DFT results

Formula & Space group & Theory & Remark & Result \\
\hline
YV$_2$B$_6$ & P6/mmm & DFT (r2SCAN) & - & colour CIELAB (L*) 76; colour CIELAB (a*) 0.00; colour CIELAB (b*) 2; colour CIELAB (C*) 2 \\
Sr2Mg2Ga & C2/c & DFT (r2SCAN) & - & permittivity at 633 nm (ε1) -9.0; permittivity at 633 nm (ε2) 16 \\
SrPtGe$_3$ & I4mm & DFT (r2SCAN) & - & states at the Fermi level 0.30 per eV per atom \\
CaLaB$_{12}$ & P4/mmm & DFT (r2SCAN) & - & mean Bader charge (Ca) 1.55 e; mean Bader charge (La) 1.79 e; mean Bader charge (B) -0.28 e \\
PtInGa$_3$ & P2$_1$/m & DFT (r2SCAN) & - & formation energy -0.3 eV/atom \\
Sr6CdZr(BO3)6 & R-3 & DFT (r2SCAN) & - & electron mass (in the ab plane) 1.3 m_e; electron mass (along c) 1.9 m_e \\
Mn$_2$WSe$_4$ & P1 & DFT (r2SCAN) & - & magnetic moment 0.0 μB/atom \\
Mn$_2$CoInN & P4/mmm & DFT (r2SCAN) & metallic, and in good metals electrons carry most of the heat & bulk over shear modulus 1.80; longitudinal sound speed 5.31 km/s; transverse sound speed 3.00 km/s; mean sound speed 3.34 km/s; Debye temperature 425 K; minimum lattice thermal conductivity 1.1 W/(m K) \\